Calculated properties

- the gas-phase abstraction Ni(Me-amd)2 + H → Ni(CH3NC(CH3)NCH2)(Me-amd) + H2, Me-amd: N,N'-dimethylacetamidinate: ωB97X-D3(BJ) (remark: spin-contaminated) Ni Hirshfeld charge (first product) 0.20 e